Within r2SCAN+U, rhombohedral ZnNiO₃ (zinc nickel oxide) (R-3, No. 148) (temperature: 300) is found to have a lattice thermal conductivity along the most conductive direction at 300 K (BTE, r2SCAN+U) of 14.66 W/m·K, an average κL at 300 K without isotope scattering (r2SCAN+U, phonon BTE) of 13.19 W/m·K, a four-phonon scattering fraction for heat-carrying modes at 300 K from the Boltzmann transport equation with r2SCAN+U of 10.0 %, a Λ50 (r2SCAN+U phonon BTE, 300 K) of 59.7 nm, a κL along a at 300 K (BTE, r2SCAN+U) of 14.66 W/m·K and a b-axis lattice thermal conductivity κl at T = 300 K from Boltzmann transport theory at the r²SCAN+U level of 14.66 W/m·K.